{"formula": "β-Ga₂O₃", "sg": "#12", "case": "substitutional As on the Ga site, charge +1, spin 1/2, on the Ga site with 4 O at a mean 1.84 Å, about Cs symmetry, nucleus: Ga with 6 O at 1.92 to 2.11 Å, 3.54 Å from the atom with the most spin, mean of 2 alike", "xc": "PBEsol on HSE06 geometries", "remark": "this charge is never the stable one; the isotropic part lacks core polarization", "⁶⁹Ga isotropic hyperfine coupling [MHz]": 81.2, "dipolar hyperfine coupling T(⁶⁹Ga) (A∥ = A_iso + 2T) [MHz]": 2.31}
{"formula": "GaN", "case": "defect pair of substitutional P on the N site and substitutional Be on the Ga site, charge 0, spin 1/2, about Cs symmetry, nucleus: Ga with 4 N at 1.97 to 1.98 Å, 3.14 Å from the atom with the most spin", "xc": "PBEsol on HSE06 geometries", "remark": "the isotropic part lacks core polarization", "⁶⁹Ga isotropic hyperfine coupling [MHz]": -12.0, "dipolar hyperfine coupling T(⁶⁹Ga) (A∥ = A_iso + 2T) [MHz]": 1.44}
{"formula": "GaAs", "case": "substitutional Pd on the Ga site, charge 0, spin 3/2, about Td symmetry, nucleus: Ga with 4 As at 2.45 to 2.46 Å, 3.99 Å from the atom with the most spin, mean of 12 alike", "xc": "DD-PBE0 on HSE06 geometries", "remark": "the ground state is unsure; the isotropic part lacks core polarization", "⁶⁹Ga isotropic hyperfine coupling [MHz]": 10.8, "dipolar hyperfine coupling T(⁶⁹Ga) (A∥ = A_iso + 2T) [MHz]": 1.97}
{"formula": "GaP", "case": "Ga on the P site, charge 0, spin 1, about C3v symmetry, nucleus: Ga with 4 Ga at 2.35 to 2.50 Å, part of the defect and with the most spin", "xc": "HSE06", "remark": "the ground state is unsure; the isotropic part lacks core polarization", "⁶⁹Ga isotropic hyperfine coupling [MHz]": -93.3, "dipolar hyperfine coupling T(⁶⁹Ga) (A∥ = A_iso + 2T) [MHz]": -46.0}